First-principles data

r2SCAN meta-GGA gives a neutral zirconium vacancy in AlB2-type ZrB2 (P6/mmm) (calculated in a cell of 24 atoms) a mean radial shift ⟨Δr⟩ of the defect's first neighbours (negative if inward) of -0.003 Å and a largest atomic shift in the host crystal of 0.018 Å.

DFT-LDA gives zirconium titanium nitride (ZrTi2N3) (Immm) an electronic density of states near the Fermi level (within about 0.4 eV) of 0.419 states/eV per atom.

GLLB-SC predicts that a two-dimensional crystal of copper iodide (CuI) (P3m1) (layer count 4) has a calculated E_gap of 3.19 eV. Measurements on bulk CuI (sphalerite, F-43m) find a band gap of 2.95 eV (298 K, direct).

DFT (PBEsol) predicts that In2GaBAlSb5 (C2) has a mixing energy relative to In2Ga2AlSb5 and In2B2AlSb5 in the C2221 structure of -9.496 meV per atom.